DFT results

With LAK on r²SCAN geometries, we obtain for an H atom (neighbours Zn at 1.71 Å (which has 3 O), In at 1.80 Å (5 O); nearest O at 2.66 and 2.69 Å) at interstitial H (charge -1; as H on metal; nearest metals Zn at 1.7 Å, In at 1.8 Å, Zn at 2.9 Å, Ga at 3.2 Å and In at 3.4 Å) in InGaZnO4 (amorphous, quench rate = 270 K/ps) (remark: such values missed their lab check, which had only other elements; a learned potential made the glass; usually not the lowest form at this charge; includes a lasting rearrangement of the glass) a NQCC C_Q for ²H of 0.091 MHz and an EFG asymmetry parameter η of 0.01.